ordered InAl0.5Ga0.5O3 (Cm) by GGA-PBEsol -> enthalpy of mixing ΔH_mix from the C2/m end members InAlO3 and InGaO3 3.747 meV/atom